Mo4SeS7 (P63mc) | DFT (r2SCAN) | computed band gap 1.16 eV
gamma-trisilicon tetranitride | r2SCAN+rVV10 | energy separation to the next conduction band at the CBM 0.00 eV | minimum energy spacing between the highest and second-highest valence bands near the band edge 0.00 eV | lowest hole effective mass in any crystal direction 0.88 m_0 | effective hole mass m_h* along the direction of largest mass 0.88 m_0 | splitting between the spin-up and spin-down valence band maxima 0.00 eV | separation ΔE between the top valence band and the next lower band at the hole band edge 0.49 eV
Ni3Se4 (Fd-3m) | DFT (r2SCAN) | max. atomic moment 0.47 μ_B | saturation magnetisation μ_0M_s 0.04 T | abs(P(E_F)) 57 %
As₂O₇Si (P2₁, monoclinic) | DFT (r2SCAN) | clamped-ion permittivity ε_∞ computed with the r2SCAN functional 2.97